Compound & Space group & Functional & Theoretical band gap [eV] \\
\hline
Hg$_{5}$STe$_{4}$ & Imm2, no. 44 & PBEsol & 0.00 \\